First-principles data

Hf4CN2 (#139) by rev-vdW-DF2 -> volume per atom 13.4 Å3/atom
Lu2ZrInO (#123), on the lattice of Y2ZrInO by PBEsol -> density of states within about 0.2 eV of the Fermi energy 0.707 states/eV per atom, direction-averaged Drude plasma frequency 3.640 eV, unscreened plasma energy in the basal plane 3.673 eV, Drude ħω_p (c-axis component) 3.573 eV, mean ρ_0 × λ over crystal directions 15.63 10⁻¹⁶ Ω m², ρλ perpendicular to the c-axis 16.04 10⁻¹⁶ Ω m²
MgTlI3 (P21/m) by r2SCAN+rVV10+SOC -> m_h* (harmonic average over directions) 0.560 m_0
Zr2RuCo3 (#166) by r2SCAN (remark: doubtful: the cells may be in different spin or electronic states, so their differences needn't come from the stated change) -> density of states within about 0.2 eV of the Fermi energy 1.094 states/eV per atom